Computed values

Calculations on a surface O atom (bonded to H and Si, and to Hf of the adsorbate; 0.2 Å below the adsorbate-free surface's top heavy atom) beside intact adsorbed HfI4 on dried amorphous SiO2, with strained, exposed Si and 1.4 free OH per nm² (coverage 0.69 per nm²) with r2SCAN+rVV10 (remark: one small patch, and a learned potential made the glass; the surface is metastable, as it has a lower form; at best metastable, as a reacted form is lower) yield an oxygen–hydrogen bond length of 0.97 Å, an oxygen–silicon bond length of 1.68 Å and a d(O–Hf_ads) of 2.27 Å.
Calculations on a surface O atom (bonded to H and 2 Hf; 0.2 Å above the adsorbate-free surface's top heavy atom) beside reacted H2O (split into OH (on Hf) and H (on O)) on pristine (001) facet of m-HfO2 (adsorption density 0.95 nm⁻²) with r2SCAN+rVV10 (remark: the surface is metastable, as it has a lower form; other products may be lower) yield an oxygen–hydrogen bond length of 0.96 Å, a shortest O-Hf bond distance of 2.07 Å and a max. O-Hf bond distance of 2.34 Å.
Calculations on a surface O atom (bonded to H and 2 Zr; 0.1 Å above the adsorbate-free surface's top heavy atom) beside reacted HCl (split into Cl (on Zr) and H (on O)) on pristine (-111) facet of m-ZrO2 (adsorption density 0.75 nm⁻²) with r2SCAN+rVV10 (remark: other products may be lower) yield an oxygen–hydrogen bond length of 0.96 Å, a shortest O-Zr bond distance of 2.17 Å and a max. O-Zr bond distance of 2.18 Å.
With r2SCAN+rVV10, we obtain for a surface O atom (bonded to H and 2 Al; donating an H bond to Cl; 2.4 Å below the adsorbate-free surface's top heavy atom) beside intact adsorbed AlMe2Cl on amorphous Al2O3 with 7.2 OH per nm² (coverage 0.90 per nm²) (remark: one small patch, and a learned potential made the glass; the surface is metastable, as it has a lower form; a bond of the surface opens) an oxygen–hydrogen bond length of 0.98 Å, a shortest O-Al bond distance of 1.78 Å, a max. O-Al bond distance of 1.81 Å and a H···acceptor distance of the hydrogen bond donated to Cl of 2.15 Å.
Calculations on an O atom (bonded to H and C, and to Cu of the surface) of intact adsorbed EtOH on bare Cu(100) (coverage 0.99 per nm²) with r2SCAN+rVV10 yield an oxygen–hydrogen bond length of 0.97 Å, an oxygen–carbon bond length of 1.45 Å, an O(adsorbate)-Cu(surface) bond distance of 2.16 Å and a z − z(top heavy atom of the adsorbate-free surface) of 2.2 Å.
Calculations on an O atom (bonded to 2 H, and to Ir of the surface) of intact adsorbed H2O on (2×2) phase of fcc-site O on Ir(111) at 1/4 ML coverage (adsorption density 0.98 nm⁻²) with r2SCAN+rVV10 yield an oxygen–hydrogen bond length of 0.97 Å, an O(adsorbate)-Ir(surface) bond distance of 2.23 Å and a z − z(top heavy atom of the adsorbate-free surface) of 1.0 Å.
Calculations on a surface O atom (bonded to H and 2 Zn; accepting an H bond from N; 0.3 Å above the adsorbate-free surface's top heavy atom; one of 2 alike) beside intact adsorbed aniline on hydroxylated wurtzite ZnO(0001), with 5.6 bridging OH per nm² (coverage 0.92 per nm²) with r2SCAN+rVV10 (remark: the slab has an unscreened polarization field; a bond of the surface opens) yield an oxygen–hydrogen bond length of 0.96 Å, a shortest O-Zn bond distance of 2.08 Å, a max. O-Zn bond distance of 2.12 Å and a H···acceptor distance of the hydrogen bond accepted from N of 1.93 Å.